Simulation summary

Ca2V3O8 [C2/m, no. 12] | r²SCAN | formation energy -2.93 eV/atom